Tl3AsSe3 (R3m) / r²SCAN+rVV10 / hole effective mass in the heaviest direction 1.23 mₑ / separation ΔE between the top valence band and the next lower band at the hole band edge 0.00 eV / smallest splitting between the lowest and next conduction bands near the conduction band minimum 0.95 eV / smallest separation ΔE_min to the next band for near-edge hole states 0.00 eV / energy of the lowest opposite-spin conduction state above the conduction band minimum 0.00 eV / depth of the highest opposite-spin valence state below the valence band maximum 0.00 eV
Si7O13 (P21) / DFT (r2SCAN) (remark: or more) / hole effective mass in the heaviest direction 50 mₑ
TlLaCd3Se5 (P3m1) / r²SCAN+rVV10 / hole effective mass in the heaviest direction 1.27 mₑ / separation ΔE between the top valence band and the next lower band at the hole band edge 0.47 eV / smallest splitting between the lowest and next conduction bands near the conduction band minimum 0.62 eV / smallest separation ΔE_min to the next band for near-edge hole states 0.31 eV
NbHSeS (P63mc) / DFT (r2SCAN) / hole effective mass in the heaviest direction 1.24 mₑ / separation ΔE between the top valence band and the next lower band at the hole band edge 0.52 eV / smallest splitting between the lowest and next conduction bands near the conduction band minimum 0.36 eV / smallest separation ΔE_min to the next band for near-edge hole states 0.20 eV / r²SCAN mean in-plane hole mass 0.79 mₑ
NaMn2SbSe (P4mm) / DFT (r2SCAN) (remark: or more) / hole effective mass in the heaviest direction 50 mₑ
NaLaCd2O4 (C2/c) / DFT (r2SCAN) / hole effective mass in the heaviest direction 2.91 mₑ / separation ΔE between the top valence band and the next lower band at the hole band edge 0.15 eV / smallest splitting between the lowest and next conduction bands near the conduction band minimum 2.66 eV / smallest separation ΔE_min to the next band for near-edge hole states 0.03 eV
CdSbBr2 (P-3m1) / r²SCAN+D4 (remark: or more) / hole effective mass in the heaviest direction 50 mₑ
indium(III) telluride (In2Te3) (Cc) / r²SCAN+rVV10 / hole effective mass in the heaviest direction 2.50 mₑ / separation ΔE between the top valence band and the next lower band at the hole band edge 0.17 eV / smallest splitting between the lowest and next conduction bands near the conduction band minimum 0.09 eV / smallest separation ΔE_min to the next band for near-edge hole states 0.09 eV; vs experiment: In2Te3 (α (ordered, low-temperature), F-43m): hole mass 1.1 m_e (approximate, from transport in intrinsic region)
Y2Br3 (C2/m) / DFT (r2SCAN) / hole effective mass in the heaviest direction 47.94 mₑ / separation ΔE between the top valence band and the next lower band at the hole band edge 0.48 eV / smallest splitting between the lowest and next conduction bands near the conduction band minimum 0.01 eV / smallest separation ΔE_min to the next band for near-edge hole states 0.23 eV
GeIBr (Pmmn) / DFT (r2SCAN) / hole effective mass in the heaviest direction 1.14 mₑ / separation ΔE between the top valence band and the next lower band at the hole band edge 0.15 eV / smallest splitting between the lowest and next conduction bands near the conduction band minimum 0.00 eV / smallest separation ΔE_min to the next band for near-edge hole states 0.00 eV / r²SCAN mean in-plane hole mass 0.31 mₑ
ZnIn2SeS2 (P3m1) / r²SCAN+rVV10 (remark: or more) / hole effective mass in the heaviest direction 50 mₑ
Ga2OSe2 (P-3m1) / r²SCAN+rVV10 / hole effective mass in the heaviest direction 4.97 mₑ / separation ΔE between the top valence band and the next lower band at the hole band edge 0.00 eV / smallest splitting between the lowest and next conduction bands near the conduction band minimum 0.94 eV / smallest separation ΔE_min to the next band for near-edge hole states 0.00 eV / hole effective mass averaged in the layer plane 0.57 mₑ
chromium antimony trisulfide (CrSbS3) (Pnma) / DFT (r2SCAN) / hole effective mass in the heaviest direction 1.52 mₑ / separation ΔE between the top valence band and the next lower band at the hole band edge 0.11 eV / smallest splitting between the lowest and next conduction bands near the conduction band minimum 0.00 eV / smallest separation ΔE_min to the next band for near-edge hole states 0.07 eV / energy of the lowest opposite-spin conduction state above the conduction band minimum 0.11 eV / depth of the highest opposite-spin valence state below the valence band maximum 0.41 eV
Li4CuCl5 (C2/c) / r²SCAN+rVV10 (remark: or more) / hole effective mass in the heaviest direction 50 mₑ
Zn2PtTe2I4 (P-3m1) / DFT (r2SCAN) / hole effective mass in the heaviest direction 7.28 mₑ / separation ΔE between the top valence band and the next lower band at the hole band edge 0.52 eV / smallest splitting between the lowest and next conduction bands near the conduction band minimum 0.16 eV / smallest separation ΔE_min to the next band for near-edge hole states 0.15 eV / r²SCAN mean in-plane hole mass 0.76 mₑ
TlSmSe2 (R-3m) / r²SCAN+rVV10 / hole effective mass in the heaviest direction 0.40 mₑ / hole density-of-states effective mass 0.30 mₑ / separation ΔE between the top valence band and the next lower band at the hole band edge 1.11 eV / smallest separation ΔE_min to the next band for near-edge hole states 1.02 eV
LiCrSn2Se6 (C2/m) / r²SCAN+rVV10 / hole effective mass in the heaviest direction 3.61 mₑ / separation ΔE between the top valence band and the next lower band at the hole band edge 0.21 eV / smallest splitting between the lowest and next conduction bands near the conduction band minimum 0.24 eV / smallest separation ΔE_min to the next band for near-edge hole states 0.07 eV
PbTiO3 (R3m) / DFT (r2SCAN) / hole effective mass in the heaviest direction 0.70 mₑ / separation ΔE between the top valence band and the next lower band at the hole band edge 1.40 eV / complexity factor N_v*K* for electrons 3.6
TlBa2BiS4 (Cmmm) / r²SCAN+rVV10 / hole effective mass in the heaviest direction 0.40 mₑ / separation ΔE between the top valence band and the next lower band at the hole band edge 0.86 eV / smallest splitting between the lowest and next conduction bands near the conduction band minimum 0.65 eV / smallest separation ΔE_min to the next band for near-edge hole states 0.62 eV / max(⟨m_e*⟩, ⟨m_h*⟩) 0.29 mₑ
In2ICl (R-3m) / r²SCAN+rVV10 / hole effective mass in the heaviest direction 0.36 mₑ / separation ΔE between the top valence band and the next lower band at the hole band edge 2.26 eV / smallest splitting between the lowest and next conduction bands near the conduction band minimum 0.90 eV / smallest separation ΔE_min to the next band for near-edge hole states 2.16 eV / max(⟨m_e*⟩, ⟨m_h*⟩) 0.33 mₑ
ordered CuI0.5Cl0.5 (P-3m1) / r²SCAN+rVV10 (remark: or more) / hole effective mass in the heaviest direction 50 mₑ
La3GeI5 (P21/m) / a calculation of effective masses (r²SCAN on HSE06+D3's structure, without spin-orbit coupling) (remark: or more) / hole effective mass in the heaviest direction 50 mₑ
LiCaSb (Pnma) / DFT (r2SCAN) / hole effective mass in the heaviest direction 0.70 mₑ / separation ΔE between the top valence band and the next lower band at the hole band edge 0.19 eV / smallest splitting between the lowest and next conduction bands near the conduction band minimum 0.00 eV / smallest separation ΔE_min to the next band for near-edge hole states 0.11 eV / max(⟨m_e*⟩, ⟨m_h*⟩) 0.50 mₑ
KLiO (Cmce) / a calculation of effective masses (r²SCAN on HSE06's structure, without spin-orbit coupling) (remark: or more) / hole effective mass in the heaviest direction 50 mₑ
AgYS2 (I41md) / DFT (r2SCAN) / hole effective mass in the heaviest direction 5.01 mₑ / separation ΔE between the top valence band and the next lower band at the hole band edge 0.00 eV / valence-band complexity factor 6.2
Li2Sn2O5 (C2/m) / DFT (r2SCAN) / hole effective mass in the heaviest direction 31.01 mₑ / separation ΔE between the top valence band and the next lower band at the hole band edge 0.17 eV / smallest splitting between the lowest and next conduction bands near the conduction band minimum 2.78 eV / smallest separation ΔE_min to the next band for near-edge hole states 0.01 eV / energy of the lowest opposite-spin conduction state above the conduction band minimum 0.00 eV / depth of the highest opposite-spin valence state below the valence band maximum 0.00 eV
Hg3AsSe4I (P63mc) / r²SCAN+rVV10 / hole effective mass in the heaviest direction 2.71 mₑ / separation ΔE between the top valence band and the next lower band at the hole band edge 0.34 eV / smallest splitting between the lowest and next conduction bands near the conduction band minimum 0.37 eV / smallest separation ΔE_min to the next band for near-edge hole states 0.00 eV / energy of the lowest opposite-spin conduction state above the conduction band minimum 0.00 eV / depth of the highest opposite-spin valence state below the valence band maximum 0.00 eV
Ga7Sb5Se2I2 (Imm2) / r²SCAN+rVV10 (remark: or more) / hole effective mass in the heaviest direction 50 mₑ
beta-tin selenide / DFT (r2SCAN) / hole effective mass in the heaviest direction 0.48 mₑ / separation ΔE between the top valence band and the next lower band at the hole band edge 1.10 eV / smallest splitting between the lowest and next conduction bands near the conduction band minimum 2.19 eV / smallest separation ΔE_min to the next band for near-edge hole states 0.96 eV / r²SCAN mean in-plane hole mass 0.09 mₑ; vs experiment: SnSe (orthorhombic, distorted NaCl, Pnma): hole mass 0.15 m_e
matlockite-type calcium hydride bromide / r²SCAN+rVV10 / hole effective mass in the heaviest direction 2.73 mₑ / separation ΔE between the top valence band and the next lower band at the hole band edge 0.19 eV / smallest splitting between the lowest and next conduction bands near the conduction band minimum 0.60 eV / smallest separation ΔE_min to the next band for near-edge hole states 0.07 eV / max(⟨m_e*⟩, ⟨m_h*⟩) 1.05 mₑ / mean effective mass ratio max(m_e*, m_h*)/min(m_e*, m_h*) 1.40
tin monosulfide (SnS) (Ama2) / DFT (r2SCAN) / hole effective mass in the heaviest direction 0.67 mₑ / separation ΔE between the top valence band and the next lower band at the hole band edge 1.59 eV / smallest splitting between the lowest and next conduction bands near the conduction band minimum 2.59 eV / smallest separation ΔE_min to the next band for near-edge hole states 1.18 eV / r2SCAN-calculated average conduction-band effective mass parallel to the layers 0.79 mₑ; vs experiment: SnS (orthorhombic, Pnma): hole mass 0.95 m_e (density-of-states)
TlSeH (I4/m) / DFT (r2SCAN) / hole effective mass in the heaviest direction 0.50 mₑ / separation ΔE between the top valence band and the next lower band at the hole band edge 0.57 eV / smallest splitting between the lowest and next conduction bands near the conduction band minimum 0.00 eV / smallest separation ΔE_min to the next band for near-edge hole states 0.53 eV / energy of the lowest opposite-spin conduction state above the conduction band minimum 0.00 eV / depth of the highest opposite-spin valence state below the valence band maximum 0.00 eV